| formula | symmetry | case | method | remark | result |
|---|---|---|---|---|---|
| KLaSn2O6 | P4/mmm | +1.6% biaxial strain in the (100) plane | MACE-MPA-0 (machine-learned potential) | - | E(ε) − E(0) 6.510 meV atom⁻¹; average in-plane stress (tensile positive) 4.546 GPa |
| tantalum molybdenum zinc germanide (Ta<sub>3</sub>Mo<sub>3</sub>ZnGe) | R3 | [0001] axis strained uniaxially by +2.4% | PET-OMAD-S (machine-learned potential) | - | E(ε) − E(0) 5.695 meV atom⁻¹; uniaxial stress σ (positive in tension) 4.901 GPa |
| rhombohedral KNbO<sub>3</sub> | - | [11-20] axis strained uniaxially by +2% | CHGNet 0.3.0 (machine-learned potential) | - | E(ε) − E(0) 0.029 meV atom⁻¹; uniaxial stress σ (positive in tension) 1.137 GPa |
| GeBi<sub>4</sub>Te<sub>7</sub> | P-3m1 | (0001)-plane biaxial strain: +1.5% | GFN1-xTB (tight binding) | - | E(ε) − E(0) 1.973 meV atom⁻¹; average in-plane stress (tensile positive) 0.720 GPa |
| calcium magnesium antimonide (CaMg<sub>2</sub>Sb<sub>2</sub>) | P-3m1 | (0001)-plane biaxial strain: -0.75% | PET-OMAD-S+D3(BJ) (machine-learned potential) | - | E(ε) − E(0) 0.960 meV atom⁻¹; average in-plane stress (tensile positive) -0.784 GPa |
| copper chloride (CuCl<sub>2</sub>) | Pnnm | (010)-plane biaxial strain: -3% | DFT-LDA | doubtful | E(ε) − E(0) 7.211 meV atom⁻¹; average in-plane stress (tensile positive) -2.217 GPa |
| KBe2BO3F2 | R-3c | +2.4% uniaxial strain along [0001], other dimensions held | PET-OMat-S (machine-learned potential) | - | E(ε) − E(0) 0.661 meV atom⁻¹; uniaxial stress σ (positive in tension) 0.722 GPa |
| indium gallium oxide (InGa<sub>3</sub>O<sub>6</sub>) | Cm | (010)-plane biaxial strain: -2% | PET-OMat-S (machine-learned potential) | - | E(ε) − E(0) 8.531 meV atom⁻¹; average in-plane stress (tensile positive) -5.790 GPa |
| tungsten sulfide (WS<sub>2</sub>) | - | nanosheet, +2% in-plane biaxial strain | GFN1-xTB (tight binding) | - | E(ε) − E(0) 9.273 meV atom⁻¹; average in-plane stress (tensile positive) 2.083 N/m |
| Mg2GaAl3O8 | Cm | -0.75% uniaxial strain along [010] | MACE-MPA-0 (machine-learned potential) | - | E(ε) − E(0) 0.243 meV atom⁻¹; uniaxial stress σ (positive in tension) -0.996 GPa |
| cristobalite-type BPO<sub>4</sub> | I-4 | (001)-plane biaxial strain: +0.8% | MACE-MPA-0+D3(BJ) (machine-learned potential) | - | E(ε) − E(0) 0.299 meV atom⁻¹; average in-plane stress (tensile positive) 0.562 GPa |
| Hg<sub>2</sub>Zn<sub>3</sub>SeTe<sub>4</sub> | Imm2 | ε<sub>biax</sub> = +3% in the (001) plane, all other strains zero | DFT-LDA | doubtful | E(ε) − E(0) 15.78 meV atom⁻¹ |
| barium lead zirconium oxide (BaPbZr<sub>2</sub>O<sub>6</sub>) | Pmm2 | [001] axis strained uniaxially by +1.6% | MACE-MPA-0 (machine-learned potential) | - | E(ε) − E(0) 1.591 meV atom⁻¹; uniaxial stress σ (positive in tension) 1.904 GPa |
| tantalum niobium phosphide (TaNb<sub>3</sub>P<sub>4</sub>) | C2 | [100] axis strained uniaxially by +0.75% | DFT (PBEsol) | - | E(ε) − E(0) 1.041 meV atom⁻¹; uniaxial stress σ (positive in tension) 3.022 GPa |
| H2CdO2 | P-3m1 | -1.5% uniaxial strain along [0001], other dimensions held | MACE-MPA-0+D3(BJ) (machine-learned potential) | - | E(ε) − E(0) 0.441 meV atom⁻¹; uniaxial stress σ (positive in tension) -0.946 GPa |
| chalcopyrite ZnGeAs<sub>2</sub> | I-42d | (110)-plane biaxial strain: -1.5% | PBE+D3(BJ) | - | E(ε) − E(0) 4.358 meV atom⁻¹; average in-plane stress (tensile positive) -2.071 GPa |